| formula | system | theory | remark | reaction threshold energy from thermochemistry at 0 K [eV] |
|---|---|---|---|---|
| gas-phase electron-impact dissociative ionization Ni(CO)3(NH3) + e⁻ → NH3⁺ + Ni(CO)3 + 2e⁻ | - | r²SCAN-D4//ωB97X-D3(BJ) | not checked against measurements | 10.73 |
| the gas-phase dissociative electron attachment e⁻ + CH2FO → CH2F + O⁻ | parent molecule: fluoromethoxy radical | PBE0-D3(BJ)//ωB97X-D3(BJ) | not checked against measurements | 3.05 |
| gas-phase dissociative electron attachment e⁻ + SbH2(OiPr) → SbH2 + OiPr⁻ | - | CCSD(T)//ωB97X-D3(BJ) | not checked against measurements | 1.03 |
| H⁻ + SiH2ClSiH2⁺ (rearranged) ion-pair channel of gas-phase Si2H5Cl under electron impact | parent molecule: chlorodisilane | r²SCAN-D4//ωB97X-D3(BJ) | not checked against measurements | 10.26 |